DFT results

Crystal & Case & Theory & Remark & Result \\
\hline
a-InGaO (In:Ga = 1:2) & O atom (bonded to 3 Ga; 3.31 Å from the defect) at an O vacancy holding two H (charge +2; as one H on metal and a hydroxyl; the missing O was bonded to 2 In and 1 Ga; nearest metals Ga at 1.9 Å, In at 2.3 Å, In at 2.4 Å, In at 3.4 Å and Ga at 3.5 Å) & r²SCAN & such values missed their lab check; a learned potential made the glass; includes a lasting rearrangement of the glass & C_Q (e²qQ/h) of ¹⁷O 6.45 MHz; asymmetry η$_{Q}$ of the quadrupole coupling tensor 0.26 \\
a-GaZnO (Ga:Zn = 1:1) & O atom (bonded to 1 Ga and 3 Zn at 1.84 to 2.15 Å), quenched structure 3, no defects & HSE06 on r2SCAN geometries & such values missed their lab check; a learned potential made the glass & C_Q (e²qQ/h) of ¹⁷O -3.21 MHz \\
a-GaZnO (Ga:Zn = 2:1) & O atom (bonded to 2 Ga and 1 Zn; 3.89 Å from the defect) at interstitial H (charge +1; as a hydroxyl; nearest metals Ga at 2.3 Å, Ga at 2.6 Å, Ga at 2.7 Å, Ga at 3.1 Å and Ga at 3.3 Å) & r²SCAN & such values missed their lab check; a learned potential made the glass; includes a lasting rearrangement of the glass; the sign means little, as η is near 1 & C_Q (e²qQ/h) of ¹⁷O -4.84 MHz; asymmetry η$_{Q}$ of the quadrupole coupling tensor 0.96 \\
a-In–Ga–Zn–O with cation ratio In:Ga:Zn = 1:3:6 & O atom (bonded to 1 Ga and 3 Zn; 3.18 Å from the defect) at an O vacancy holding one H (charge -1; as H on metal; the missing O was bonded to 1 Ga and 3 Zn; nearest metals Zn at 1.9 Å, Zn at 2.0 Å, Ga at 2.1 Å, Zn at 2.7 Å and Ga at 2.8 Å) & r²SCAN & such values missed their lab check; a learned potential made the glass; metals trap two of the electrons, and in HSE06 such forms are almost never as stable as charge +1; the sign means little, as η is near 1 & C_Q (e²qQ/h) of ¹⁷O 2.59 MHz; asymmetry η$_{Q}$ of the quadrupole coupling tensor 0.93 \\